Simulation summary

## AlCdNaS4Sr in Pc
DFT-r2SCAN results
remark: without LO-TO splitting
top zone-centre optical mode: 454 cm⁻¹

## In3S4(311) surface in Fd-3m
r²SCAN+rVV10 results
surface energy γ: 0.31 J m-2

## Ba3Ir2O9(11-20) surface in R-3c
DFT-r2SCAN results
surface energy γ: 0.64 J m-2

## As3CaCuTeTh2 in C2
DFT-r2SCAN results
shear modulus of elasticity: 33 GPa
modulus of elasticity in tension: 85 GPa

## Ag2GeMgTe4 in I-4
DFT-HSE06 results
calculated VBM–CBM gap: 1.15 eV

## Cu2FeGdNi2 in Cmmm
DFT-r2SCAN results
shear modulus of elasticity: 59 GPa
modulus of elasticity in tension: 154 GPa

## B2MgS4 in Imma
DFT-r2SCAN results
ΔE_f: -0.69 eV/atom

## Cu2Nb4O11 in P21
HSE06, on the structure from r²SCAN+U results
high-frequency dielectric constant (HSE06): 5.68